DFT results

- hexagonal Hg4Nb3S6 (space group P-62m, hexagonal): r2SCAN+rVV10 solar absorptivity of a planar surface 52 %, −ε′/ε″ (633 nm) 0.00, reflectivity R(λ = 633 nm) 39 %, T_vis (daylight, 10 nm thick film) 53 %, absolute reflectance anisotropy between polarizations at 633 nm 27 points, second-largest principal plasma energy ħω_p as a fraction of the largest 1